First-principles data

PBEsol + Boltzmann transport with a constant mean free path run on body-centered cubic Ba, after r2SCAN structural relaxation (remark: the same calculation in r2SCAN missed its lab check; the structure isn't fully relaxed) finished: ordinary R_H (295 K, B → 0) = 9.12 ×10⁻¹⁰ m³/C
r2SCAN with HSE06 band edges run on O6 Pb2 Ti1 Zr1 (space group R3m), Sb replacing Pb, Wyckoff site 3a, coordination number 9 with O ligands, mean distance 2.77 Å, optimal growth conditions for this dopant, elemental-referenced chemical potentials -0.06 eV (Sb) and -0.06 eV (Pb) (remark: not checked against measurements) finished: E_f(q = +3, E_F = E_VBM) = -2.90 eV, E_f(q = +2, E_F = E_VBM) = -1.92 eV, E_f(q = +1, E_F = E_VBM) = -1.60 eV, formation energy for E_F in the middle of the band gap = 0.34 eV